{"compound": "MgTaScAs", "space_group": "Pmmn", "method": "r2SCAN", "energy of formation [eV/atom]": -0.16}
{"compound": "BaSrAs", "space_group": "I4/mmm", "method": "PBEsol", "remark": "doubtful: it includes the strain energy of another functional's geometry", "energy of formation [eV/atom]": -0.84}
{"compound": "PdCo3Si4", "space_group": "R3", "method": "LDA", "energy of formation [eV/atom]": -0.63}
{"compound": "SnGeSiO6", "space_group": "P2", "method": "r2SCAN", "remark": "doubtful: it includes the strain energy of another functional's geometry", "energy of formation [eV/atom]": -2.03}
{"compound": "Sn2Co3Mn3", "space_group": "P-4m2", "method": "revTPSS", "remark": "doubtful: it includes the strain energy of another functional's geometry", "energy of formation [eV/atom]": 0.00}
{"compound": "NbTaScYO8", "space_group": "P2", "method": "PBEsol", "energy of formation [eV/atom]": -3.27}
{"compound": "ReSTe", "space_group": "R3m", "method": "PET-OMat-S (machine-learned potential)", "remark": "doubtful: it includes the strain energy of another functional's geometry", "energy of formation [eV/atom]": -0.01}
{"compound": "Sn2Cu7Ag2Sb", "space_group": "P3m1", "method": "PBE", "energy of formation [eV/atom]": 0.09}
{"compound": "Sn2CuAu2Pd3", "space_group": "Pmm2", "method": "SevenNet-0 (machine-learned potential)", "energy of formation [eV/atom]": -0.29}
{"compound": "GaAlAsSb", "space_group": "R3m", "method": "PBE", "energy of formation [eV/atom]": -0.27}
{"compound": "AlIn2Sc2N5", "space_group": "R3m", "method": "PBE", "remark": "doubtful: it includes the strain energy of another functional's geometry", "energy of formation [eV/atom]": -0.84}
{"compound": "Hf2N2O", "space_group": "P2_1/m", "method": "MACE-MPA-0 (machine-learned potential)", "energy of formation [eV/atom]": -2.26}
{"compound": "Nb2AlLuO8", "space_group": "Cm", "method": "PBEsol", "remark": "doubtful: it includes the strain energy of another functional's geometry", "energy of formation [eV/atom]": -2.96}
{"compound": "ordered K0.5Li0.5O", "space_group": "P6_3/mmc", "method": "MACE-MPA-0+D3(BJ) (machine-learned potential)", "energy of formation [eV/atom]": -1.14}
{"compound": "GeSiC2", "space_group": "R3m", "method": "PBEsol", "energy of formation [eV/atom]": 0.08}
{"compound": "Zn2CdMgO4", "space_group": "Pmm2", "method": "MACE-MPA-0 (machine-learned potential)", "energy of formation [eV/atom]": -1.74}